Crystal	Space group	Case	Functional	Result
rhombohedral O3RbTa	R3m	-	r²SCAN	D_calc 7.88 g/cm³; E_coh 6.25 eV per atom
tetragonal Al2TiZn	P4/mmm	(1 1 1)-oriented surface	r2SCAN+rVV10	work function φ 4.62 eV
monoclinic ordered AgInTe1.5Se0.5	C2	Cl_i	the study of a defect (r2SCAN+rVV10, against HSE06's band edges)	mid-gap defect formation energy in the most favourable chemical-potential limit 1.65 eV; interstitial formation energy at mid-gap (elemental reference) 0.04 eV
rhombohedral Sc2SiTe	R-3m	-	r²SCAN	surface energy γ of the lowest-energy face in its most stable termination 0.67 J m⁻²; work function ϕ of the energetically favoured termination of the easiest-to-form crystal face 4.26 eV